## NbMo3S4Se4 (P-6m2)
PET-MAD-S 1.6 (machine-learned potential) results
remark: doubtful: it includes the strain energy of another functional's geometry
formation energy: -0.90 eV/atom

## monoclinic Al1 Ga2 P3 (Cm, monoclinic)
PET-OMat-S+D3(BJ) (machine-learned potential) results
formation energy: -0.46 eV/atom